DFT results

- Zn2Si2PSb3 in #5: MACE-MPA-0 (machine-learned potential) average volume per atom 26 Å³ per atom
- SrMg4SO4 in C2/m: DFT (r2SCAN) highest Γ-point phonon frequency of the simulation cell 524.0 cm-1
- Pb2MgI6 in #162: PET-OMAD-S+D3(BJ) (machine-learned potential) bulk modulus B 19 GPa
- HfRuCoAl in F-43m, on the lattice of HfRuIrAl: hybrid DFT (HSE06) (remark: doubtful) calculated energy gap 0.5 eV